DFT results

compound	system	method	remark	peak cross-section of the O K-edge absorption (1st of 3 peaks) [Mb]	peak cross-section of the O K-edge absorption (2nd of 3 peaks) [Mb]	peak cross-section of the O K-edge absorption (3rd of 3 peaks) [Mb]
amorphous InGaZnO₄ with a low mass density of 5.53 g cm⁻³	O atom (neighbours Ga at 1.85 Å (which has 4 O), Zn at 1.87 Å (3 O), Zn at 1.97 Å (4 O)), undefected host, quenched structure no. 3, broadening width 1 eV, energies corrected to reproduce the experimental peak in ZnO	r2SCAN with a full core hole	not checked against measurements; a learned potential made the glass	1.26	0.68	0.53